NaIn3As2Se2 (P-4m2) was studied in HSE06, where its calculated bandgap equals 1.11 eV.

Within LC-ωPBE, HgZn2Cd2STe4 (P1) (P1 ordered phase, 56% dissimilar pairs) is found to have a calculated bandgap of 5.94 eV.

Within AM05, HfSnO4 (Pmn2_1) (ε_[001] = +3%, uniaxial) is found to have a calculated bandgap of 2.31 eV.

KrF3 (P2_1/c) (at a pressure of 1.5 GPa) was studied in evGW@r2SCAN, where its calculated bandgap equals 7.84 eV.

Within PBEsol, MnRuNi2Al4 (P4/mmm) is found to have a calculated bandgap of 0.00 eV.

Within SCAN, Bi2Se3O10 (C2/c) is found to have a calculated bandgap of 3.80 eV.

CdCrRh4Ga2 (P4/mmm) was studied in HSE06, where its calculated bandgap equals 0.00 eV.

GeC (P63/mmc) (-3.6% uniaxial strain along [0001]) was studied in evGW0@r2SCAN, where its calculated bandgap equals 0.55 eV.

Within optB86b-vdW, CaLaAuGa (F-43m) is found to have a calculated bandgap of 0.00 eV.

UPd2Pb2 (I4/mmm) was studied in PBEsol, where its calculated bandgap equals 0.00 eV.

As2Ir2O7 (Fd-3m) was studied in BLYP, where its calculated bandgap equals 0.00 eV.

Within HSE06, In4Bi3Sb (I4mm) is found to have a calculated bandgap of 0.00 eV.

Cs2UO2Cl4 (C2/m) (ε_biax = +3% in the (010) plane) was studied in M05, where its calculated bandgap equals 5.05 eV.

Co2PdPtNi5 (P-1) (P-1 ordered phase, 0% dissimilar pairs) was studied in r2SCAN, where its calculated bandgap equals 0.00 eV.

Within HSE06, Hg3S2Te (P63mc) is found to have a calculated bandgap of 0.00 eV.

Ag2SiO3 (P2_12_12_1) (ε_[010] = -0.8%, uniaxial) was studied in HSE06, where its calculated bandgap equals 2.01 eV.

InGa4AlP6 (Pmm2) (+3% [001] uniaxial strain, lateral dimensions fixed) was studied in HSE06, where its calculated bandgap equals 2.18 eV.

Within B3LYP, Cd3SbI3 (Pm) is found to have a calculated bandgap of 1.91 eV.

Within PBEsol+DMFT, HfV2C2 (R-3m) is found to have a calculated bandgap of 0.00 eV.

Ga2TeS (R3m) (-3% uniaxial strain along [1-100], other dimensions held) was studied in HSE06+D3, where its calculated bandgap equals 1.26 eV.

C8H12S4 (P-1) was studied in r2SCAN+D3(BJ), where its calculated bandgap equals 1.70 eV.

C8H4N2 (P21/c) (at 1 GPa) was studied in TM, where its calculated bandgap equals 3.30 eV.

C13H12N2O2 (P-1) (at a pressure of 3 GPa) was studied in rVV10, where its calculated bandgap equals 2.01 eV.

Within HSE06, CuAuAgSn2 (P3m1) is found to have a calculated bandgap of 0.00 eV.

MgIn2Se2Te2 (C2) (ε_biax = -2.4% in the (001) plane) was studied in DD-r2SCANH, where its calculated bandgap equals 2.19 eV.

CoSnTe (P2_1/c) was studied in PBEsol, where its calculated bandgap equals 0.00 eV.

Ge2SiC (R-3m) (at a pressure of 2 GPa) was studied in MS0, where its calculated bandgap equals 0.00 eV.

C12H4P2Se2 (P-1) was studied in PBEsol+D3(BJ), where its calculated bandgap equals 0.73 eV.

NiAs-type PtSn (biaxially strained by +2.25% in the (11-20) plane, cell otherwise fixed) was studied in BEEF-vdW, where its calculated bandgap equals 0.00 eV. Experimentally, unstrained PtSn (B8_1, P63/mmc) has a band gap of 0 eV (a metal, no gap).

AgCd2AlSe4 (Cm) was studied in M11, where its calculated bandgap equals 5.95 eV.

Within WC, CsKTeSe (P3m1) (ε_[11-20] = +2.4%, uniaxial) is found to have a calculated bandgap of 0.62 eV.

Within GLLB-SC, CsAlS2 (C2/c) (-2.25% uniaxial strain along [010], other dimensions held) is found to have a calculated bandgap of 6.61 eV.